First-principles data

monoclinic SnCuAgSe3 (No. 8), uniaxial [100] strain of +1.5% | PBE+D3 | ΔE vs. the undeformed cell: 1.063 meV/atom | uniaxial stress (tension positive): 0.910 GPa
orthorhombic Ni6PtFe (No. 25) | DFT-PBE | magnetic moment per atom: 0.9 Bohr magnetons per atom
GeSi7C8 (P3m1), +2% uniaxial strain along [0001], other dimensions held | DFT (r2SCAN) (remark: doubtful: the result may have an error that comes from the set-up or the analysis) | electron effective mass m*: 0.36 m₀
MgZn2Te3 (Cm), +3% uniaxial strain along [100], other dimensions held | DFT (r2SCAN) | nearest-neighbor distance averaged over all atoms: 2.697 Å | shortest Mg–X distance (X in the first shell): 2.769 Å | longest Mg bond length in the first coordination shell: 2.840 Å
rhombohedral NaBiTi2O6 (BNT) (No. 146) | MACE-MPA-0 (machine-learned potential) | energy relative to the C2/m phase: -10.83 meV/atom
rhombohedral TiTaB2 (No. 166) | DFT-PBE | V/N: 12 Å3/atom
tetragonal SnTiBa2O6 (No. 123) | DFT (LDA) | electron effective mass m*: 0.29 m₀
orthorhombic Nb2Se5 (No. 59) | SevenNet-0 (machine-learned potential) | Hill shear modulus: 14.70 GPa | Young's modulus (Voigt–Reuss–Hill average): 40.51 GPa | Poisson's ratio (Voigt–Reuss–Hill average): 0.378 | polycrystalline longitudinal elastic wave velocity vl: 4.063 km s⁻¹ | speed of sound (shear waves, polycrystal): 1.800 km s⁻¹ | θD from the mean sound velocity: 193.9 K
cubic perovskite caesium calcium chloride, +3% (110) biaxial strain | DFT-PBE | ΔE vs. the undeformed cell: 7.538 meV/atom | ⟨σ∥⟩ (tension positive): 1.177 GPa
monoclinic ordered Mg0.5Zn0.5SnO3 (No. 8) | PW91 (remark: doubtful: it includes the strain energy of another functional's geometry) | ΔEf: -1.8 eV atom⁻¹
monoclinic ordered Hf0.5Zr1.5Cu (No. 10) | DFT-PBE | V/N: 19 Å3/atom
orthorhombic AlGa2Sb3 (No. 44), +3.6% (001) biaxial strain | DFT-PBE | ΔE vs. the undeformed cell: 16.79 meV/atom | ⟨σ∥⟩ (tension positive): 2.413 GPa